Computed values

Crystal; Case; Functional; Remark; Length of the shortest adsorbate-to-surface Sn-Ir bond [Å]
SnCl4 on Ir(111) bearing a (2×2) quarter layer of O at fcc sites; coverage 0.98 per nm², intact; rev-vdW-DF2; at best metastable, as a reacted form is lower in r2SCAN+rVV10; 2.64